Computed values

Within r2SCAN meta-GGA, tetragonal MnNaAs (P4/nmm) is found to have a stiffness coefficient c$_{11}$ of 95.0 GPa, a stiffness coefficient c$_{12}$ of 6.3 GPa, a stiffness coefficient c$_{13}$ of 22.3 GPa, a stiffness coefficient c$_{33}$ of 72.3 GPa, a stiffness coefficient c$_{44}$ of 23.6 GPa and a stiffness coefficient c$_{66}$ of 28.0 GPa.